Computed values

monoclinic HfO2 (#14), interstitial Co atom (Co_i), charge +3, spin 1, about Ci symmetry, nucleus: Hf with 7 O at 2.02 to 2.22 Å and 1 Co at 2.59 Å, 2.59 Å from the atom with the most spin, mean of 2 alike
functional: PBEsol on HSE06 geometries
remark: hardly checked against measurements for such a metal; another electronic state than HSE06's; the isotropic part lacks core polarization
¹⁷⁷Hf isotropic hyperfine parameter a_iso: -2.65 MHz
¹⁷⁷Hf dipolar HFC A_dip (A∥ = A_iso + 2A_dip): 0.34 MHz

HfZrO4 (#7), Si substituting for Hf (SiHf), polar orthorhombic phase, Hf and Zr in alternate (001) planes, charge +1, spin 1/2, about C1 symmetry, nucleus: Hf with 7 O at 2.04 to 2.22 Å, 2.04 Å from the atom with the most spin
functional: PBEsol on HSE06 geometries
remark: the isotropic part lacks core polarization
¹⁷⁷Hf isotropic hyperfine parameter a_iso: -21.6 MHz
¹⁷⁷Hf dipolar HFC A_dip (A∥ = A_iso + 2A_dip): 0.33 MHz

HfSiO4 (#141), vacancy–N complex (VO–NO), charge +2, spin 1/2, about Cs symmetry, nucleus: Hf with 6 O at 2.04 to 2.32 Å and 1 N at 2.20 Å, 2.2 Å from the atom with the most spin
functional: PBEsol on HSE06 geometries
remark: the isotropic part lacks core polarization
¹⁷⁷Hf isotropic hyperfine parameter a_iso: -21.4 MHz
¹⁷⁷Hf dipolar HFC A_dip (A∥ = A_iso + 2A_dip): -1.07 MHz